First-principles data

With a collision-limit estimate on ωB97M-V//PBE0-D3(BJ), we obtain for the gas-phase reaction GaH2Me → GaH2 + Me (remark: not checked against measurements) an upper-bound log10 k(p→∞) at 200 °C, with k in s⁻¹ of -17.5, an upper-bound log10 k(p→∞) at 300 °C, with k in s⁻¹ of -11.4 and an upper-bound log10 k(p→∞) at 400 °C, with k in s⁻¹ of -7.1.
With optB86b-vdW, we obtain for a parallel MoSi₂N₄ bilayer sliding from AbBcBbA BcCaCcB to AbBcBbA CaAbAaC stacking (P⊥ = 2 GPa, sites bottom → top, anions uppercase) (remark: the same calculation in r2SCAN+rVV10 missed its lab check) a domain wall (DW) width (shear type, Frenkel-Kontorova estimate) of 5.74 nm.